Simulation summary

We ran r2SCAN on the Si_Cu-C_i pair in CuAl2 (copper dialuminide) in #140 (θ structure, 96-site cell, d = 3.83 Å, 1 host atom neighbouring both, C with 4 Al neighbours) and found that its excess relaxation volume of the pair over the two separated defects combined is 0.3 Å3, its largest shift in position of any host atom is 0.18 angstrom, its net Bader charge of silicon is -2.07 e, its closest Si-Cu contact is 2.34 angstrom, its off-center displacement of Si is 0.02 angstrom and its net Bader charge of carbon is -2.63 e.
We ran r2SCAN molecular dynamics on the recoil ejection of HfBr from the surface of reconstruction of clean monoclinic HfO2(001) in which 2 Br were then put in place of O at 2.8 per nm² (kick along the outward surface normal applied to HfBr as a unit, 3 Hf-O and 1 Hf-Br surface bonds, Hf 2.47 Å beneath the topmost atom, 1.06 nm² supercell, T = 0 K) (remark: not checked against measurements; may be off, as the trajectory didn't conserve energy well; a weaker kick sends it skimming sideways, and might free it in the end; the threshold for a recoil of one of its atoms alone could be quite different) and found that its critical recoil energy for the Hf to be ejected as HfBr2O is 14.4 eV.
We ran G0W0@ωB97X-D3(BJ)//ωB97X-D3(BJ) on gaseous GaHF (name: fluorohydridogallium) (remark: not checked against measurements) and found that its negative of the energy of occupied level 1 relative to vacuum, counted from the highest, degenerate levels grouped is 9.0 eV, its negative of the energy of occupied level 2 relative to vacuum, counted from the highest, degenerate levels grouped is 12.7 eV, its negative of the energy of occupied level 3 relative to vacuum, counted from the highest, degenerate levels grouped is 13.5 eV, its negative of the energy of occupied level 4 relative to vacuum, counted from the highest, degenerate levels grouped is 13.9 eV, its negative of the energy of occupied level 5 relative to vacuum, counted from the highest, degenerate levels grouped is 14.3 eV and its negative of the energy of occupied level 6 relative to vacuum, counted from the highest, degenerate levels grouped is 15.8 eV.
When Ge on the Zr site (GeZr) in monoclinic zirconia in #14 (charge state 0, defect concentration 1×10²⁰ cm⁻³, orientational average) is calculated with PBEsol (partly with r2SCAN force constants) + T-matrix and Boltzmann transport (remark: the same calculation in r2SCAN missed its lab check; the host's anharmonic force constants fit less well than usual), the κ_ph at T = 200 K is 15.0 W m⁻¹ K⁻¹, the κ_ph at T = 400 K is 7.40 W m⁻¹ K⁻¹ and the κ_ph at T = 600 K is 5.17 W m⁻¹ K⁻¹.
When a Si atom (bonded to 3 N at 1.70 to 1.71 Å and 1 Sb at 2.62 Å; bonded to the added Sb; 4.7 Å into the amorphous Si3N4 from the other interface) at a Si dangling bond (backed by three N) with Sb in place of the Si (charge -2; 6.5 Å into the amorphous Si3N4 from the interface) in a stack of SiO2 film on Si3N4 is calculated with HSE06 ΔSCF (remark: atoms' shifts narrowly missed their lab check; one small model of the interface; the defect has rebonded away from its first site; the frozen core made Si's shifts 12% too large in test molecules), the Si 2p core-level shift relative to the same atom in the defect-free structure is -2.44 eV.
When SiCl2N(CH3)2* → N(CH3)2* + SiCl2* on the Sc/Si-terminated ScSi(010) surface (lattice parameters c < a < b) is calculated with optB88-vdW//rev-vdW-DF2 (remark: the same calculation in rev-vdW-DF2 missed its lab check; further bonds break past the saddle), the E_a from the adsorbed reactant is 0.87 eV.
When a defect pair of Ca on the Al site and B on the Al site (CaAl–BAl) in wurtzite aluminum nitride (charge 0, spin 1/2, about Cs symmetry, nucleus: N with 4 Al at 1.87 to 1.89 Å, 2.9 Å from the atom with the most spin, mean of 2 alike) is calculated with DD-PBE0 on HSE06 geometries, the ¹⁴N isotropic hyperfine coupling constant is 3.63 MHz, the dipolar hyperfine coupling T of ¹⁴N (A∥ = A_iso + 2T) is 2.48 MHz, the ¹⁴N NQCC is -0.26 MHz and the ∫(ρ↑ − ρ↓) dV over the atom's Voronoi cell is 0.042 electrons.
When HfO2:Li (Pca2₁, 6.25% cation-site substitution, 4.69% of O sites vacant for charge balance) (stress-free, one Hf30Li2O61 SQS, most favourable unconstrained ferroelectric reversal path identified in a cell of 32 f.u.) is calculated with r2SCAN+rVV10, the saddle-point volume per cation site is 33.19 Å3 and the calculated band gap (at the transition state) is 4.70 eV.